First-principles data

Calculations on the (100) surface of Y3AsS2 (space group Immm) (5.9 Å film) with HSEsol yield a work function of 2.83 eV.

Calculations on an ordered Mg<sub>0.5</sub>Hg<sub>0.5</sub>Te(110) slab (space group I-42d) (film 9.1 angstroms in thickness) with HISS yield an ionization potential of 6.11 eV.

Calculations on a NiAl<sub>12</sub>(001) slab (space group Im-3) (film 3.7 angstroms in thickness) with DFT-r2SCAN yield a density of states within about 0.2 eV of the Fermi level of 0.358 states/eV per atom.

Calculations on GaBP<sub>2</sub> (space group P3m1) with DFT-PBEsol yield a volume of 15.6 Å³ per atom.

With DFT-r2SCAN, we obtain for Sc<sub>2</sub>Pd<sub>2</sub>Sn (space group R-3m) a lattice constant a of 4.619 Å and a lattice constant c of 14.87 Å.

Calculations on KTe (dipotassium ditelluride) (space group P6<sub>3</sub>/mmc) with HSE12 yield a computed band gap of 1.76 eV.

With r2SCAN+D3(BJ), we obtain for a freestanding sheet of Mo<sub>3</sub>S<sub>5</sub>Te (space group Cm) (2 ML) a computed smallest direct gap of 0.940 eV.

Calculations on the (110) surface of Hf3GaN (space group Cmcm) (9.5 Å film) with DFT-r2SCAN yield a density of states within about 0.2 eV of the Fermi level of 0.680 states/eV per atom.

Calculations on Au incorporated on the Cu sublattice (next to 7 Cu, 2 Ni and 3 Zn) in NiCu<sub>7</sub>Zn<sub>4</sub> (space group P-1) (site fraction 1/14) with EV93 yield a density of states within about 0.4 eV of the Fermi level of 0.342 states/eV per atom.

With PET-OMat-S (machine-learned potential), we obtain for ScZr<sub>4</sub>Cu (space group P4/mmm) a formation energy of -0.04 eV per atom.

Calculations on CoPd<sub>2</sub>Ge<sub>5</sub>Sb<sub>3</sub> (space group P1) with r2SCAN+rVV10 yield a density of states within about 0.4 eV of the Fermi level of 0.355 states/eV per atom.

Calculations on Ta<sub>2</sub>Al (space group I4<sub>1</sub>/amd) with DFT-r2SCAN yield a lattice constant a of 3.971 Å and a lattice constant c of 26.04 Å.

With r2SCAN+rVV10+SOC, we obtain for a neutral vacancy on the Y sublattice in Y<sub>3</sub>CuAl<sub>3</sub>Ge<sub>2</sub> (space group P31m) (27 atoms/cell) a density of states within about 0.4 eV of the Fermi level of 0.391 states/eV per atom.

With SG4, we obtain for a MgLaCu<sub>2</sub>Ga<sub>2</sub>(10-10) slab (space group P-3m1) (film 11.0 angstroms in thickness) a density of states within about 0.2 eV of the Fermi level of 0.645 states/eV per atom.

With DFT-HSE06, we obtain for Au incorporated on the Cu sublattice in Zr<sub>3</sub>PdCu<sub>2</sub>Al<sub>3</sub> (space group P-62m) (site fraction 1/12) a density of states within about 0.4 eV of the Fermi level of 0.397 states/eV per atom.

Calculations on O incorporated on the N sublattice in Hf<sub>2</sub>ZrN (space group Cmmm) (site fraction 1/9) with DFT-HSE06 yield a density of states within about 0.4 eV of the Fermi level of 0.335 states/eV per atom.